Computed values

We ran r2SCAN on HSE06 geometries on the complex formed by a S-for-P substitution and a Ga vacancy (SP–VGa) in zinc-blende gallium phosphide (space group F4̄3m) (charge -1, spin 1/2, about Cs symmetry, nucleus: P with 4 Ga at 2.36 to 2.41 Å, 3.98 Å from the atom with the most spin, mean of 2 alike) (remark: the isotropic part lacks core polarization) and found that its isotropic ³¹P hyperfine coupling constant is 42.2 MHz and its b(³¹P) (A∥ = a + 2b) is 15.3 MHz.